Formula & System & Theory & Remark & Result \\
\hline
C15 YNi2(100)/tetragonal HfO2(001) & - & r2SCAN+rVV10 with HSE06 band edges & this method failed a lab check: a barrier's change between two metals on one substrate & ΦBn 1.50 eV; ΦBp 4.81 eV \\
hexagonal Pt2Si3(0001)/X1-La2SiO5(100) & - & r2SCAN+rVV10 with HSE06 band edges & this method failed a lab check: a barrier's change between two metals on one substrate & ΦBn 2.17 eV; ΦBp 4.07 eV \\
film of Au(001) on PbF2(111) (fluorite type) & - & r2SCAN+rVV10 with HSE06 band edges & - & ΦBn 2.84 eV \\
hexagonal WN(10-10)/orthorhombic MoO3(100) & - & r2SCAN+rVV10 with HSE06 band edges & this method failed a lab check: a barrier's change between two metals on one substrate & ΦBn 0.29 eV; ΦBp 2.91 eV \\
hexagonal Ti2AlC(0001)/tetragonal SrS2(100) & - & r2SCAN+rVV10 with HSE06 band edges & this method failed a lab check: a barrier's change between two metals on one substrate & ΦBn 1.43 eV; ΦBp 0.95 eV \\
Fm-3m Ag(111) on P-1 Mg2V2O7(010) & - & r2SCAN+rVV10 with HSE06 band edges & this method failed a lab check: a barrier's change between two metals on one substrate & ΦBn 0.51 eV; ΦBp 3.71 eV \\
monolayer PtTe2 contacted by Mo(111) & - & r2SCAN+rVV10 with HSE06 band edges & the sheet didn't stay whole; this method failed a lab check: a barrier's change between two contacts, against spectra & ΦBn 1.211 eV; ΦBp -0.56 eV \\
cubic LuRh2(100)/orthorhombic ZnGeN2(010) & - & r2SCAN+rVV10 with HSE06 band edges & this method failed a lab check: a barrier's change between two metals on one substrate & ΦBn 1.43 eV; ΦBp 1.84 eV \\
P63/mmc Cd(0001) on P63/m Ba4Ta2O9(0001) & - & r2SCAN+rVV10 with HSE06 band edges & this method failed a lab check: a barrier's change between two metals on one substrate & ΦBn 2.22 eV; ΦBp 3.38 eV \\
ZrSi2-type HfGe2(021)/tetragonal AgGaS2(101) & - & r2SCAN+rVV10 with HSE06 band edges & this method failed a lab check: a barrier's change between two metals on one substrate & ΦBn 0.63 eV; ΦBp 1.64 eV \\
interstitial chlorine segregated at the Sc3Si5(11-20)/Si(001) interface & 1.12×10¹⁴/cm² & DFT-HSE06 & another sort of site lies lower; a lone dopant may differ; an idealized interface; the same calculation in r2SCAN failed its lab check & barrier height for electrons (ΦB,n) 0.22 eV; φB,p 0.93 eV \\
TaSi2/Si(100) interface, with Te segregation & - & r2SCAN with HSE06 band edges & this method failed its lab check & ΦBn 0.41 eV; ΦBp 0.71 eV \\
Mo3Si/AlP(110) interface & - & r2SCAN with HSE06 band edges & this method failed a lab check: a barrier's change between two contacts on one III–V crystal; this method failed a lab check: a barrier's change between two nitrides or other such compounds on Si or Ge & ΦBn 0.64 eV; ΦBp 1.62 eV \\
hexagonal AuSn(10-11)/cubic MnO(100) & - & r2SCAN+rVV10 with HSE06 band edges & this method failed a lab check: a barrier's change between two metals on one substrate & ΦBn 1.56 eV; ΦBp 1.45 eV \\
film of Ti(0001) on Sr-ended SrSnO3(010) (orthorhombic perovskite type) & - & r2SCAN+rVV10 with HSE06 band edges & - & ΦBn -0.32 eV \\
orthorhombic Cu3Sn(100)/foordite SnNb2O6(100) & - & r2SCAN+rVV10 with HSE06 band edges & this method failed a lab check: a barrier's change between two metals on one substrate & ΦBn 0.70 eV; ΦBp 1.78 eV \\